Simulation summary

crystal & space group & system & method & remark & result \\
\hline
free-standing 2H-MoSe$_{2}$ monolayer with Zn at the Mo site & - & - & DFT-HSE06 & a charge is only barely stable; such values missed their lab check & transition level above valence band (+1/0) 0.12 eV; transition level below conduction band (+1/0) 1.86 eV; transition level relative to the vacuum level (+1/0) -5.61 eV \\
V_O–Cl complex near the m-HfO$_{2}$(001)/a-SiO$_{2}$ interface & - & 0.7 Å into the monoclinic HfO2 from interface 1 & DFT-r2SCAN & one site in one model; shallow levels aren't counted; the defect moves or rebonds away from this site & stable charge with the Fermi level at the VBM of monoclinic HfO2 1 e; stable charge with the Fermi level at the CBM of monoclinic HfO2 0.00 e \\
conversion of SiF$_{2}$(NH$_{2}$)(NHSiH$_{3}$) and H$_{2}$O$_{2}$ to SiH$_{3}$(NH$_{2}$) and SiF$_{2}$(NH$_{2}$)(OOH) in an aqueous medium & - & undissociated molecules at 1 mol/L in pure water, no explicit solvent & ωB97M-V/SMD//B3LYP-D4 & checked against only a few measurements & Gibbs energy of reaction at 25 °C -2.5 kJ/mol; electronic energy of reaction 1.9 kJ/mol \\
a Si dangling bond (backed by two Si and one O) near the interface of HfO2/SiO2 on Si(001) (model 2) & - & 0.5 Å into the Si from interface 1, the upper (001) face of Si against SiO2, total charge 0, reaction: Si• + HCl → Si-Cl + H & r2SCAN+rVV10 & one path at one site in one model; not checked against measurements & forward barrier 0.53 eV; reverse barrier 0.42 eV; reaction energy (final less initial state) 0.11 eV \\
amorphous In-Ga-Zn oxide (In:Ga:Zn = 3:1:2) & - & In atom (bonded to 5 O; 2.81 Å from the defect) at interstitial H (charge -1; as a hydroxyl; nearest metals Zn at 2.6 Å, In at 2.8 Å, Ga at 2.8 Å, In at 2.8 Å and Zn at 2.9 Å) & LAK on r2SCAN geometries & such values missed their lab check, which had only other elements; a learned potential made the glass; it may ionize in a larger cell; metals trap two of the electrons, and in HSE06 such forms are almost never as stable as charge +1 & quadrupole coupling C_Q of ¹¹⁵In 126 MHz \\
gas-phase ligand-exchange reaction Hf(C$_{2}$H$_{5}$)$_{2}$F$_{2}$ + Zn(C$_{2}$H$_{5}$)$_{2}$ → Hf(C$_{2}$H$_{5}$)$_{3}$F + Zn(C$_{2}$H$_{5}$)F & - & - & ωB97X-D3(BJ) & - & Hf-C distance (new bond in the first product) 2.22 Å; Hf-C Mayer bond order (new bond in the first product) 0.98; Hirshfeld charge on the Hf in the first product 0.81 e; Zn-F distance (new bond in the second product) 1.76 Å; Zn-F Mayer bond order (new bond in the second product) 0.79; Hirshfeld charge on the Zn in the second product 0.56 e \\
scission of surface-bound CH$_{2}$C into surface-bound CH$_{2}$ and a carbon adatom on the Al termination of Ni$_{2}$Al$_{3}$(10$\bar{1}$1) & - & - & r2SCAN+rVV10//rev-vdW-DF2 & the same calculation in rev-vdW-DF2 missed its lab check & activation barrier from the adsorbed reactant 1.82 eV \\
V_Ge near the interface of Si$_{0.5}$Ge$_{0.5}$ grown pseudomorphically on Si(001) & - & 2.1 Å into the Si0.5Ge0.5 from interface 1, at a site bonded to 4 Si & DFT-r2SCAN & one site in one model; a nearby site is lower; a lower state of another sort isn't counted; not converged with the cell's size; the same calculation in HSE06 missed its lab check & transition level above valence band of Si0.5Ge0.5 (-1/-2) 0.14 eV \\
dangling bond on a Ga atom back-bonded to two Sb and one O, near the interface between Al$_{2}$O$_{3}$ and GaSb(001) terminated by Ga & - & 0.2 Å into the GaSb from interface 1, the upper cation-terminated (001) face of GaSb against Al2O3, total charge +1, reaction: Ga-H + H on an anion → bare Ga + H2 & HISS & one path at one site in one model; not checked against measurements & energy of the transition state relative to the neutral dangling bond alone, H2 in the gas and a hole at the valence edge of GaSb 0.00 eV; energy of the final state relative to the neutral dangling bond alone, H2 in the gas and a hole at the valence edge of GaSb -0.33 eV \\
amorphous indium gallium oxide (1:2 In:Ga) with one O replaced by Cl & - & mean over sites & DD-PBE0 & a learned potential made the glass; not checked against measurements & Fermi level, counted upwards from the conduction band minimum, at which the ion takes two electrons and parts into a neutral O vacancy and a distant ion (charge +1) 0.06 eV \\
gaseous SbCl3(thf)⁻ & - & doublet, in loosely held pieces, anion of: trichloro(tetrahydrofuran)antimony & ωB97X-D3(BJ) & - & zero-point energy 3.308 eV \\
hydrogenated amorphous silicon carbide (SiC:H) with 42% H (modelled as Si40C44H60) & - & reaction Si-CH3 + CH3OH → Si-OCH3 + CH4 of one molecule with one Si-CH3 bond, at one 1.89 Å bond picked for a low product, with the attacked Si bonded to 4 C, and the leaving C to 3 H and 1 Si at angles of 104°, 109° and 122° to the bond & r2SCAN+rVV10 & not checked against measurements; the glass is a bond-switching model & energy of the molecule beside the bond before it reacts (relative to the free gas and the empty glass) -0.28 eV \\
the aqueous cleavage of the Si-O bond of Si(NH2)3-OSiH3 (a cluster model of silicon oxynitride) by HF with HCl & - & 3 further explicit waters, etchant at 1 mol/L, its parts already together, associative path & LC-ωPBE-D3(BJ)/SMD//B3LYP-D4 & this method missed its lab check; in ωB97M-V/SMD it lies below a neighboring minimum, so is no barrier from that side & Gibbs energy of the third transition state relative to the separated reactants (H transfer, 25 °C) -86.5 kJ/mol; Gibbs energy of the fifth transition state relative to the separated reactants (Si-O breaks, 25 °C) -71.4 kJ/mol \\
a free-standing (100) film of 6 cation layers cut from non-polar orthorhombic (Pbcn) Hf0.5Zr0.5O2 & - & indexed on a 4.9 × 5.7 × 5.2 Å cell, Hf and Zr in alternate planes, with 1 H2O taken up on each face per 30 Å² cell & r2SCAN+rVV10 & not checked against measurements; the bare film is only metastable; sensitive to the arrangement of H & change in ionisation energy from the bare film (from the bulk band edge, mean of both faces) -0.76 eV \\
insertion channel of the gas-phase SiCl2 + RhCl(PF3)2 reaction leading to Rh(SiCl3)(PF3)2 & - & - & ωB97X-D3(BJ) & the bond is only partly broken in the product & Rh-Cl distance (broken bond, in the product) 2.48 Å; Rh-Cl Mayer bond order (broken bond, in the product) 0.40; Rh-Si distance (new bond in the product) 2.24 Å; Rh-Si Mayer bond order (new bond in the product) 0.91; Si-Cl distance (new bond in the product) 2.16 Å; Si-Cl Mayer bond order (new bond in the product) 0.88 \\
Cl diffusion along the coincidence interface of Ir(111) with N-terminated wurtzite AlN(000-1) & - & matched at 4:3 surface cells, rotated by 30°, AlN strained by 1% and 1% & RPBE & the same calculation in r2SCAN missed its lab check; an idealized interface & energy of the substitutional Cl above the most stable state of Cl there 0.00 eV; energy of the Cl interstitial or interstitialcy above the most stable state of Cl there 0.14 eV \\
gaseous TiOBr & - & name: bromooxotitanium & G0W0@ωB97X-D3(BJ)//ωB97X-D3(BJ) & not checked against measurements & binding energy of occupied level 7 (counted from the highest, with levels of like energy grouped) 12.0 eV; binding energy of occupied level 8 (counted from the highest, with levels of like energy grouped) 12.3 eV; binding energy of occupied level 9 (counted from the highest, with levels of like energy grouped) 22.8 eV; binding energy of occupied level 10 (counted from the highest, with levels of like energy grouped) 27.1 eV \\
HfC & Fm-3m & Rh migration by the vacancy mechanism, on Hf's site, paired with a vacancy of Hf, rich limits set by the pure elements or spontaneous vacancies, ignoring other compounds & optB86b-vdW on r2SCAN geometries & the same calculation in r2SCAN missed its lab check; a lower path may be missing; diffusion in real samples may be far faster & activation energy of diffusion with equilibrium vacancies (Hf-rich) 11.46 eV; activation energy of diffusion with equilibrium vacancies (C-rich) 10.04 eV \\
pristine 4H-SiC(11$\bar{2}$0) slab after HF adsorption at 7.5 per nm² & - & 1.07 nm² cell & r2SCAN+rVV10 & from a provisional projection & mean ICOHP of the intact back bonds to Si before the modification (surface C bonded to 1 H of the added atoms) -8.61 eV; mean ICOHP of the intact back bonds to Si after the modification (surface C bonded to 1 H of the added atoms) -7.47 eV \\
CH$_{3}$I(ads) on NiAl(100) with Al termination & - & - & RPBE//rev-vdW-DF2 & the same calculation in rev-vdW-DF2 missed its lab check on binding energies & harmonic free energy of adsorption at 10 Pa (200 °C) 0.87 eV; harmonic free energy of adsorption at 10 Pa (300 °C) 1.08 eV; harmonic free energy of adsorption at 10 Pa (400 °C) 1.29 eV \\
transition state for the gas-phase ligand-exchange reaction YCl$_{3}$ + SiH$_{2}$I$_{2}$ → YCl$_{2}$I + SiH$_{2}$ClI & - & singlet path & ωB97X-D3(BJ) & - & magnitude of the imaginary frequency 136 cm-1; total Hirshfeld charge on the first reactant's atoms -0.06 e \\
GeS$_{2}$ in non-crystalline form & - & reaction Ge-S + H2 → Ge-H + H-S of one molecule with one Ge-S bond, at one 2.22 Å bond picked as typical, with the attacked Ge bonded to 4 S, and the leaving S to 2 Ge at an angle of 106° to the bond & PBE0-D3(BJ) on r2SCAN+rVV10 geometries & not checked against measurements; a learned potential made the glass & energy of the molecule beside the bond before it reacts (relative to the free gas and the empty glass) -0.13 eV \\
two-layer PtSSe on SnS$_{2}$ heterostructure in the AbC CaB stacking, with Se-Pt-S sequence from the bottom in the top layer & - & sites lettered from the bottom, anions in capitals, strained to a common lattice & HSE06-D3(BJ) on r2SCAN+rVV10 geometries & not checked against measurements; sensitive to the layer spacing, which this method didn't relax & energy relative to AbC AbC stacking 132.75 meV per unit cell \\
the aqueous cleavage of the Si-O bond of SiF3-OAl(OH)2(H2O) (a cluster model of a silicate of Al) by F⁻ & - & 3 further explicit waters, etchant at 1 mol/L, associative path & LC-ωPBE-D3(BJ)/SMD//B3LYP-D4 & this method missed its lab check; in ωB97M-V/SMD it lies below a neighboring minimum, so is no barrier from that side; includes the metal's uptake of water; the metal may hold too few waters; forms with a further bridge, which can be much lower, were left out & Gibbs energy of the fourth transition state relative to the separated reactants (H transfer, 25 °C) -23.1 kJ/mol \\